Computed values

| Compound | Symmetry | Case | Theory | Remark | Result |
|---|---|---|---|---|---|
| Sc2RuCo | Fm-3m | - | r2SCAN | - | a-axis lattice constant 6.298 Å |
| Ga<sub>6</sub>PSb<sub>5</sub> | C2 | - | r²SCAN+D4 | - | theoretical E<sub>g</sub> 0.48 eV |
| SnRaF6 | R-3, No. 148 | V(F)⁰, 24-site supercell | PBEsol | - | total spin moment per cell 1 Bohr magnetons |
| TiMo(100) | Pmmn | 11.1 Å thin film | HISS | - | average DOS within approximately ±0.2 eV of the Fermi level 0.778 states/eV per atom |
| Zr<sub>2</sub>SnPtS<sub>8</sub> | P-3m1 | Rh<sub>Pt</sub> defect, 1/4 substitution | r²SCAN+rVV10 | - | substitution energy 0.48 eV |
| Sc<sub>7</sub>Rh<sub>2</sub>Se<sub>2</sub>(010) | Imm2 | 7.0 Å thin film | vdW-DF3-opt2 | doubtful: it includes the strain energy of another functional's geometry | γ<sub>surf</sub> 1.94 J m⁻² |
| AuGa2 | I4/mmm | Sn substituting for Ga, under -1% of biaxial strain in the (001) plane, 1 in 16 | vdW-DF-C09 | - | average DOS within approximately ±0.4 eV of the Fermi level 0.285 states/eV per atom |
| ordered Mg<sub>0.25</sub>Cd<sub>0.75</sub>S<sub>0.5</sub>Te<sub>0.5</sub>(010) | Cm | 6.5 Å thin film | PBEsol | - | theoretical E<sub>g</sub> 1.82 eV |
| Cs2CdS2 | Ibam | P substituting for S, 1 in 12 | LDA | - | total spin moment per cell 1 Bohr magnetons; largest atomic spin magnetic moment 0.860 Bohr magnetons |
| LiNb<sub>3</sub>O<sub>8</sub> | P1 | neutral Vac<sub>Nb</sub> defect (site 3 of 3), 36-atom supercell, referenced to the pure elements | PBEsol | - | formation energy E<sub>f</sub> 12.99 eV |
| Ga<sub>5</sub>N<sub>2</sub>As<sub>2</sub>Sb(11-20) | R3m | 7.4 Å thin film | WC | doubtful: it includes the strain energy of another functional's geometry | γ<sub>surf</sub> 0.09 J m⁻² |
| γ-Sn<sub>3</sub>N<sub>4</sub> | - | - | HSE06 | doubtful | formation energy per atom 0.23 eV per atom |